First-principles data

According to r²SCAN, CuFeO2F (space group Pnma) has a V/N of 10.7 A^3/atom. At the r²SCAN level, K5Na7O6 (space group C2) shows a V/N of 17.1 A^3/atom.